Calculated properties

formula; symmetry; case; theory; result
2H-WTe₂; -; 2D sheet, 1 layer; GLLB-SC; computed smallest direct gap 1.517 eV
monoclinic Al₂In₂BP₅; Cm; -; DFT (PBE); V/N 20.7 A^3/atom
alpha-Si3N4; P31c; Ge substituting for Si (site 2 of 2), 1 in 12; SevenNet-0 (machine-learned potential); substitutional energy 2.51 eV
TiVSi4; F222; -; AM05; N(E) within ~0.4 eV of E_F 0.350 states/eV per atom
monoclinic RuNi₂Al₃; P2/m; -; PET-OMat-S (machine-learned potential); V/N 12.6 A^3/atom
monoclinic TaW₆; C2/m; -; EAM (force field); V/N 16.1 A^3/atom
MgO; -; (110) slab, about 8 Å thick, with Cd for the outermost Mg; HSE06@PBE; computed VBM–CBM gap 2.36 eV
rhombohedral B₂AsSb; R3m; (112̄0) slab, 7.1 Å film; HSE06 hybrid DFT; CBM depth below vacuum 4.36 eV
BN; -; (110) slab, about 9 Å thick, with In for the outermost B; DFT-LDA; computed VBM–CBM gap 0.00 eV
orthorhombic Cs₂CuNbSe₄; Fddd; (100) slab, 7.1 Å film; DFT (PBEsol); "⟨d_NN⟩ 2.651 Å; geometric slab thickness excluding atomic radii 6.101 Å; min. internuclear distance 2.274 Å"
orthorhombic Sn₆SiGeO₁₆; Pmmm; -; LAK; directionally averaged hole effective mass (harmonic mean) 1.495 mₑ
cubic Co₃Au; Pm3̄m; (111) slab, 4.2 Å film; EAM (force field); surface energy γ 1.60 J m-2